Calculated properties

Mo2C [Pbcn], Si on C's site, rich limits set by the pure elements or spontaneous vacancies, ignoring other compounds by optB86b-vdW on r2SCAN geometries (remark: not checked against measurements) → defect formation energy of dissolved Si, Mo-rich chemical potentials, bulk Si reference 2.66 eV, defect formation energy of dissolved Si, C-rich chemical potentials, bulk Si reference 3.22 eV
nickel monosilicide [Pnma, #62], bound Br–vacancy pair, with the vacancy on the Si site,, Br with 6 Ni and 2 Si neighbors, including Si vacancy formation, chemical potentials from gaseous Br2 for Br and the pure element for Si by PBEsol on rescaled r2SCAN geometries (remark: not checked against measurements) → dissolution energy neglecting zero-point vibrations 3.07 eV, solution energy including r2SCAN zero-point energy 3.10 eV
vitreous As2Se3, one CH4 molecule, lowest-energy interstitial site of one cell, centre 3.05 Å from the nearest pristine host atom, shortest contact with the host H···As 2.98 Å by r2SCAN on r2SCAN+rVV10 geometries (remark: not checked against measurements; a learned potential made the glass) → solution energy E_sol (gas-phase reference, negative = bound) 0.07 eV
molybdenum mononitride [Pnma, #62], Pt on the Mo site (Pt_{Mo}), chemical potentials bounded by the elemental phases or spontaneous vacancy formation, competing compounds not considered by PBEsol on r2SCAN geometries (remark: not checked against measurements; the perfect host can distort, which makes this less sure) → defect formation energy of dissolved Pt, Mo-rich chemical potentials, bulk Pt reference 3.93 eV, defect formation energy of dissolved Pt, N-rich chemical potentials, bulk Pt reference 2.86 eV
RuAl [Pm-3m], Sb on Al's site, rich limits set by the pure elements or spontaneous vacancies, ignoring other compounds by PBEsol on r2SCAN geometries (remark: not checked against measurements) → defect formation energy of dissolved Sb, Ru-rich chemical potentials, bulk Sb reference -0.41 eV, defect formation energy of dissolved Sb, Al-rich chemical potentials, bulk Sb reference 0.84 eV
N3Ta4 [I4/mmm, #139], Cd on the N site (Cd_{N}), NaCl-type lattice with ordered vacancies, most favourable of the nonequivalent sites by RPBE on r2SCAN geometries (remark: not checked against measurements) → defect formation energy of dissolved Cd, chemical potentials set by bulk Cd and N2 9.18 eV
tantalum mononitride [P-6m2, #187], Zn on the N site (Zn_{N}), chemical potentials bounded by the elemental phases or spontaneous vacancy formation, competing compounds not considered by optB86b-vdW on r2SCAN geometries (remark: not checked against measurements; may not be converged with the cell's size) → defect formation energy of dissolved Zn, Ta-rich chemical potentials, bulk Zn reference 6.59 eV, defect formation energy of dissolved Zn, N-rich chemical potentials, bulk Zn reference 9.26 eV
NbAl3 [I4/mmm], interstitial P, most stable site, P next to 5 Al and 3 Nb, host Al displaced off the lattice sites, P taken from PH3 with release of H2 by r2SCAN+rVV10 on rescaled r2SCAN geometries (remark: not checked against measurements) → dissolution energy neglecting zero-point vibrations 4.00 eV, solution energy including r2SCAN zero-point energy 3.83 eV
interstitially incorporated Ni in amorphous GeS2, charge state -1, E_F at midgap, averaged over the lowest-energy site of each cell by r2SCAN (remark: not checked against measurements; a learned potential made the glass; the guest binds to a flaw of the glass in some cells; the glass settled further in some cells) → E_sol vs. bulk Ni 0.07 eV, solution energy relative to a free Ni atom -4.52 eV
ScAl [Pm-3m], Mo on Sc's site, rich limits set by the pure elements or spontaneous vacancies, ignoring other compounds by RPBE on r2SCAN geometries (remark: not checked against measurements) → defect formation energy of dissolved Mo, Sc-rich chemical potentials, bulk Mo reference 1.61 eV, defect formation energy of dissolved Mo, Al-rich chemical potentials, bulk Mo reference 0.75 eV
amorphous GeSe2, one Ne atom, at one cell's lowest site, centred 3.45 Å from the nearest atom of the undisturbed glass, closest contact Ne to Se 3.50 Å by r2SCAN+rVV10 (remark: not checked against measurements; a learned potential made the glass) → solution energy E_sol (gas-phase reference, negative = bound) -0.12 eV, vibrational zero-point contribution to the solution energy E_sol 0.01 eV
an extra Sb atom in amorphous La2O3, charge +5, Fermi level at mid-gap, mean over cells' lowest sites by DD-PBE0 on r2SCAN geometries (remark: not checked against measurements; a learned potential made the glass; charge or spin leaves the guest in some cells; an electronic state is unsure; the glass settled further in some cells; this method may prefer other sites) → solution energy relative to a free Sb atom -1.21 eV
additional ruthenium atom in an amorphous SiBCN matrix containing 8% hydrogen, charge state 0, ground-state site in each structural model, averaged over models by PBEsol on r2SCAN geometries (remark: not checked against measurements; the glass is a bond-switching model; the guest binds to a flaw of the glass in some cells; the glass settled further in some cells) → E_sol vs. bulk Ru 1.47 eV, solution energy relative to a free Ru atom -6.30 eV
TaSi2 [P6222], Fe on Si's site by r2SCAN (remark: not checked against measurements) → solution energy of Fe relative to bulk Fe and bulk Si 1.14 eV
titanium monocarbide [Fm-3m, #225], interstitial P (P_{i}), most stable site: P substituting for C with the C atom pushed out, P with 1 C and 6 Ti neighbours, C atoms relaxed off their lattice sites, PH3 as P source, H2 released by r2SCAN+rVV10 on rescaled r2SCAN geometries (remark: not checked against measurements; the lowest interstitial has a host atom off its site, which may take a high barrier to reach; in the undisturbed crystal it would dissolve less, bind to vacancies more strongly and perhaps move faster) → dissolution energy neglecting zero-point vibrations 4.10 eV, solution energy including r2SCAN zero-point energy 3.94 eV
MoP [P-6m2], Be on P's site, rich limits set by the pure elements or spontaneous vacancies, ignoring other compounds by RPBE on r2SCAN geometries (remark: not checked against measurements) → defect formation energy of dissolved Be, Mo-rich chemical potentials, bulk Be reference 0.13 eV, defect formation energy of dissolved Be, P-rich chemical potentials, bulk Be reference 1.38 eV
cobalt disilicide [Fm-3m, #225], Cr on the Si site (Cr_{Si}) by RPBE on r2SCAN geometries (remark: not checked against measurements) → solution energy of Cr relative to bulk Cr and bulk Si 0.61 eV
tantalum hemicarbide [P-3m1, #164], In on the Ta site (In_{Ta}), chemical potentials bounded by the elemental phases or spontaneous vacancy formation, competing compounds not considered by PBEsol on r2SCAN geometries (remark: not checked against measurements) → defect formation energy of dissolved In, Ta-rich chemical potentials, bulk In reference 3.33 eV, defect formation energy of dissolved In, C-rich chemical potentials, bulk In reference 2.33 eV
AlCTi2 [P63/mmc, #194], Sc on the Ti site (Sc_{Ti}) by RPBE on r2SCAN geometries (remark: not checked against measurements) → solution energy of Sc relative to bulk Sc and bulk Ti 0.74 eV
titanium diboride [P6/mmm, #191], Ta on the Ti site (Ta_{Ti}), chemical potentials bounded by the elemental phases or spontaneous vacancy formation, competing compounds not considered by optB86b-vdW on r2SCAN geometries (remark: not checked against measurements; may not be converged with the cell's size) → defect formation energy of dissolved Ta, Ti-rich chemical potentials, bulk Ta reference 0.81 eV, defect formation energy of dissolved Ta, B-rich chemical potentials, bulk Ta reference -2.48 eV
IrO2 [P42/mnm], In on Ir's site by RPBE on r2SCAN geometries (remark: not checked against measurements) → solution energy of In relative to bulk In and bulk Ir -1.42 eV
zirconium diboride [P6/mmm, #191], Nb on the Zr site (Nb_{Zr}), chemical potentials bounded by the elemental phases or spontaneous vacancy formation, competing compounds not considered by RPBE on r2SCAN geometries (remark: not checked against measurements; may not be converged with the cell's size) → defect formation energy of dissolved Nb, Zr-rich chemical potentials, bulk Nb reference 0.81 eV, defect formation energy of dissolved Nb, B-rich chemical potentials, bulk Nb reference -2.18 eV
one Mn interstitial in carbon-doped oxide (SiCOH) with one in four bridges being CH2, charge state +2, E_F at midgap, averaged over the lowest-energy site of each cell by HSE06 on r2SCAN geometries (remark: not checked against measurements; the glass is a bond-switching model) → solution energy relative to a free Mn atom 0.07 eV
trimolybdenum silicide [Pm-3n, #223], Zr on the Si site (Zr_{Si}), chemical potentials bounded by the elemental phases or spontaneous vacancy formation, competing compounds not considered by optB86b-vdW on r2SCAN geometries (remark: not checked against measurements) → defect formation energy of dissolved Zr, Mo-rich chemical potentials, bulk Zr reference 1.22 eV, defect formation energy of dissolved Zr, Si-rich chemical potentials, bulk Zr reference 2.44 eV
N3Nb4 [I4/mmm, #139], Ca on the Nb site (Ca_{Nb}), lowest-energy inequivalent site by optB86b-vdW on r2SCAN geometries (remark: not checked against measurements) → solution energy of Ca relative to bulk Ca and bulk Nb 0.33 eV
an extra Ge atom in porous organosilicate glass (SiCOH) with two methyl groups to three Si, charge +2, Fermi level at mid-gap, mean over cells' lowest sites by HSE06 on r2SCAN geometries (remark: not checked against measurements; the glass is a bond-switching model) → solution energy relative to a free Ge atom 0.44 eV
TiSi2 [Cmcm], Be on Si's site, the lowest of the inequivalent sites by optB86b-vdW on r2SCAN geometries (remark: not checked against measurements) → solution energy of Be relative to bulk Be and bulk Si -0.01 eV
niobium mononitride [P-6m2, #187], interstitial Sn (Sn_{i}) by optB86b-vdW on r2SCAN geometries (remark: not checked against measurements; it pushes an atom of N off its site) → E_sol(Sn) vs. bulk Sn 13.66 eV
purple gold [Fm-3m, #225], Sb on the Au site (Sb_{Au}), chemical potentials bounded by the elemental phases or spontaneous vacancy formation, competing compounds not considered by r2SCAN (remark: not checked against measurements) → defect formation energy of dissolved Sb, Au-rich chemical potentials, bulk Sb reference 1.87 eV, defect formation energy of dissolved Sb, Al-rich chemical potentials, bulk Sb reference 0.42 eV
interstitially incorporated Rh in amorphous Hf2Si2O5N2, charge state +2, E_F at midgap, averaged over the lowest-energy site of each cell by HSE06 on r2SCAN geometries (remark: not checked against measurements; a learned potential made the glass) → solution energy relative to a free Rh atom -2.32 eV
additional Mo atom in BPSG containing three B and two P atoms for every 14 Si atoms, charge state +3, E_F at midgap, averaged over the lowest-energy site of each cell by PBEsol on r2SCAN geometries (remark: not checked against measurements; the glass is a bond-switching model) → E_sol vs. bulk Mo 7.27 eV, solution energy relative to a free Mo atom 0.16 eV
tungsten semicarbide [P-31m, #162], vanadium on the W site by optB86b-vdW on r2SCAN geometries (remark: not checked against measurements) → solution energy of V relative to bulk V and bulk W -1.02 eV